- (110) ordered CoGa0.8Al0.2 surface (P4/mmm), 6.0-Å-thick slab: HSEsol (remark: doubtful: it includes the strain energy of another functional's geometry) surface energy 2.20 J/m²
- TaSn2 intermetallic (P6422), (0001) facet, 14.8-Å-thick slab: DFT (PBEsol) surface energy 1.40 J/m²
- V3Ru intermetallic (Cmcm), (001) facet, 4.2-Å-thick slab: PET-MAD-S 1.6 (machine-learned potential) surface energy 2.88 J/m²
- (100) InGa2As2Sb surface (I-4m2), 8.4-Å-thick slab: HSE06 hybrid DFT (remark: doubtful: it includes the strain energy of another functional's geometry) surface energy 0.53 J/m²